Calculations on Gd4Mg3Au9 (space group Pm-3m) with DFT-PBE yield an E_form of -0.7 eV/atom.